DFT results

Formula, Space group, Functional, Result
hexagonal Sc5Si3, #193, r²SCAN, "electron–phonon coupling constant times mean square phonon energy (r2SCAN, including any spin–orbit correction) 185 meV²; logarithmically averaged phonon energy ħω_log 20.1 meV"
tetragonal AgCuInGaTe4, #82, HSE06, E_f -0.4 eV per atom